Calculated properties

| formula | system | functional | remark | result |
|---|---|---|---|---|
| amorphous In-Ga oxide (In:Ga = 2:1) | O atom (of a hydroxyl; neighbours In at 2.12 Å (which has 6 O), In at 2.17 Å (6 O), In at 2.34 Å (6 O); H at 0.998 Å; 1.0 Å from the defect) at interstitial H (charge +1; as a hydroxyl; nearest metals In at 2.4 Å, In at 2.4 Å, In at 2.7 Å, Ga at 2.7 Å and Ga at 2.9 Å), 1 eV broadening, energy scale calibrated to ZnO's measured peak | r2SCAN with half a core hole | not checked against measurements; a learned potential made the glass | peak cross-section of the O K-edge absorption (1st of 3 peaks) 0.78 Mb; peak cross-section of the O K-edge absorption (2nd of 3 peaks) 1.43 Mb; peak cross-section of the O K-edge absorption (3rd of 3 peaks) 0.52 Mb |
| amorphous Ga-Zn oxide (Ga:Zn = 2:1) | O atom (neighbours Ga at 1.91 Å (which has 4 O), Ga at 1.97 Å (4 O), Ga at 2.09 Å (5 O), Zn at 2.25 Å (4 O); 2.0 Å from the defect) at an O vacancy (charge +2; the missing O was bonded to 2 Ga and 1 Zn; nearest metals Zn at 1.9 Å, Ga at 1.9 Å, Ga at 3.0 Å, Zn at 3.3 Å and Ga at 3.5 Å), 1 eV broadening, energy scale calibrated to ZnO's measured peak | r2SCAN with half a core hole | not checked against measurements; a learned potential made the glass | peak cross-section of the O K-edge absorption (1st of 3 peaks) 1.52 Mb; peak cross-section of the O K-edge absorption (2nd of 3 peaks) 0.80 Mb; peak cross-section of the O K-edge absorption (3rd of 3 peaks) 0.63 Mb |
| amorphous InGaZnO4 of low density (5.24 g/cm³) | O atom (neighbours Ga at 1.82 Å (which has 4 O), Zn at 1.94 Å (4 O), Zn at 1.96 Å (4 O)), defect-free, quenched sample 7, 1 eV broadening, energy scale calibrated to ZnO's measured peak | r2SCAN with half a core hole | not checked against measurements; a learned potential made the glass | peak cross-section of the O K-edge absorption (1st of 2 peaks) 1.17 Mb; peak cross-section of the O K-edge absorption (2nd of 2 peaks) 0.44 Mb |
| amorphous 1:2:1 indium-gallium-zinc oxide | O atom (neighbours Ga at 1.85 Å (which has 5 O), Ga at 1.87 Å (5 O), In at 2.11 Å (6 O)), pristine structure from quench run 7, 1 eV line broadening, absolute energy scale set by the measured peak of ZnO | r2SCAN with half a core hole | not checked against measurements; a learned potential made the glass | peak cross-section of the O K-edge absorption (1st of 3 peaks) 0.83 Mb; peak cross-section of the O K-edge absorption (2nd of 3 peaks) 1.16 Mb; peak cross-section of the O K-edge absorption (3rd of 3 peaks) 0.90 Mb |
| amorphous oxide of In and Zn in the atomic ratio 2:1 | O atom (neighbours Zn at 1.98 Å (which has 4 O), In at 2.11 Å (5 O), In at 2.16 Å (5 O), In at 2.22 Å (5 O)), pristine structure from quench run 4, 1 eV line broadening, absolute energy scale set by the measured peak of ZnO | r2SCAN with a full core hole | not checked against measurements; a learned potential made the glass | peak cross-section of the O K-edge absorption (1st of 2 peaks) 1.36 Mb; peak cross-section of the O K-edge absorption (2nd of 2 peaks) 0.78 Mb |
| amorphous form of In2O3 | O atom (neighbours In at 2.07 Å (which has 4 O), In at 2.11 Å (5 O), In at 2.14 Å (5 O); 2.1 Å from the defect) at an O vacancy (charge +2; the missing O was bonded to 4 In; nearest metals In at 2.2 Å, In at 2.6 Å, In at 2.7 Å, In at 2.8 Å and In at 3.6 Å), smeared by 1 eV, energy axis anchored to the peak position measured for ZnO | LAK with a full core hole on r2SCAN geometries | not checked against measurements; a learned potential made the glass; includes a lasting rearrangement of the glass | peak cross-section of the O K-edge absorption (1st of 3 peaks) 1.29 Mb; peak cross-section of the O K-edge absorption (2nd of 3 peaks) 0.55 Mb; peak cross-section of the O K-edge absorption (3rd of 3 peaks) 0.32 Mb |
| amorphous In-Zn oxide (In:Zn = 1:1) | O atom (neighbours Zn at 2.00 Å (which has 4 O), Zn at 2.06 Å (4 O), In at 2.24 Å (6 O), In at 2.29 Å (6 O)), defect-free, quenched sample 6, 1 eV broadening, energy scale calibrated to ZnO's measured peak | r2SCAN with a full core hole | not checked against measurements; a learned potential made the glass | peak cross-section of the O K-edge absorption (1st of 3 peaks) 1.37 Mb; peak cross-section of the O K-edge absorption (2nd of 3 peaks) 0.70 Mb; peak cross-section of the O K-edge absorption (3rd of 3 peaks) 0.45 Mb |
| amorphous 1:1:4 indium-gallium-zinc oxide | O atom (of a hydroxyl; neighbours Zn at 1.97 Å (which has 4 O), Zn at 2.08 Å (5 O), Zn at 2.21 Å (5 O); H at 0.976 Å; 0.98 Å from the defect) at interstitial H (charge +1; as a hydroxyl; nearest metals Zn at 2.4 Å, Zn at 2.5 Å, Zn at 2.5 Å, Zn at 2.7 Å and In at 3.2 Å), smeared by 1 eV, energy axis anchored to the peak position measured for ZnO | r2SCAN with a full core hole | not checked against measurements; a learned potential made the glass | peak cross-section of the O K-edge absorption (1st of 2 peaks) 1.56 Mb; peak cross-section of the O K-edge absorption (2nd of 2 peaks) 0.91 Mb |